Ag$_{3}$Co$_{3}$Sn$_{2}$ [R$\bar{3}$m] by GGA-PBE → average volume per atom 16.1 Å3/atom
Cd$_{2}$ZnS$_{3}$ [I$\bar{4}$m2] by GGA-PBE → incompressibility 58 GPa
TiGeO4 [Cmmm] by HSE03 → calculated E$_{g}$ 2.65 eV
YAuOTe [P3m1] by MACE-MPA-0 (machine-learned potential) → elastic stiffness constant C$_{11}$ 74.44 GPa, elastic stiffness constant C$_{12}$ 58.55 GPa, elastic stiffness constant C$_{13}$ 29.13 GPa, elastic stiffness constant C$_{33}$ 81.96 GPa, elastic stiffness constant C$_{44}$ -154.8 GPa
TiSn$_{2}$S$_{6}$, 2D form, biaxial strain ε$_{∥}$ = +2.25% by HSE → E$_{vac}$ − E$_{CBM}$ 5.72 eV
WMoCuAl$_{5}$ [P4/mmm] by SevenNet-l3i5 (machine-learned potential) → elastic stiffness constant C$_{11}$ 167.4 GPa, elastic stiffness constant C$_{12}$ 176.6 GPa, elastic stiffness constant C$_{13}$ 113.2 GPa, elastic stiffness constant C$_{33}$ 228.6 GPa, elastic stiffness constant C$_{44}$ 62.29 GPa
CrMoN$_{2}$ [P$\bar{3}$m1] by GGA-PBEsol (remark: doubtful) → density of electronic states g(E) within roughly 0.2 eV on either side of the Fermi level 0.676 states/eV per atom, avg. Fermi velocity v$_{F}$ 4.367 10⁵ m/s
LiZrNbAu [Pmm2] by GGA-PBE → ρ 8.956 g cm⁻³, average distance from each atom to its closest neighbor 2.696 Å, unit cell dimension a 2.808 Å, b-axis lattice constant 4.398 Å, length of lattice vector c 11.65 Å, mean distance d$_{avg}$ of the 11 nearest atoms from the Au site 2.901 Å
Cs2GeCl6 [Fm-3m] by GGA-PBE (remark: doubtful) → hole effective mass m$_{h}$* harmonically averaged over directions 2.508 mₑ
Ni$_{2}$Cu$_{3}$Al$_{5}$ [P4/mmm] by SevenNet-l3i5 (machine-learned potential) (remark: doubtful: it relaxed to a cell whose proportions differ from the given one's by over 8%) → average volume per atom 12.9 Å3/atom
BaSrRu$_{2}$O$_{6}$ [Amm2], biaxial ε$_{∥}$ = -2.4%, (001) plane by GGA-PBE → density of electronic states g(E) within roughly 0.2 eV on either side of the Fermi level 0.659 states/eV per atom
Na$_{2}$BiSbO$_{4}$ [C2], C2 configuration, 67% heteroatomic pairs by RPBE+D3 (remark: doubtful: it includes the strain energy of another functional's geometry) → ΔH$_{f}$ -1.45 eV atom⁻¹
Cu$_{2}$MnGaSe$_{4}$ [I$\bar{4}$], under biaxial strain of +1.6% in the (001) plane, other dimensions fixed by GGA-PBE → average distance from each atom to its closest neighbor 2.460 Å, shortest bond length from Cu to its first coordination sphere 2.448 Å, longest Cu bond length in the first coordination shell 2.455 Å
PdNi$_{3}$Ge$_{4}$ [Pm], -2% uniaxial deformation along [100] by GGA-PBE → density of electronic states g(E) within roughly 0.2 eV on either side of the Fermi level 0.327 states/eV per atom
rutile (TiO$_{2}$), [100], [001] shear strain component = +2.25% by B3LYP → calculated smallest direct gap 3.651 eV [expt.: unstrained TiO2 (rutile, P42/mnm): smallest direct gap 3.2 eV]
ScPb2TaO6 [Pmm2], -1% uniaxial strain along [100] by GGA-PBE → electron effective mass 0.35 mₑ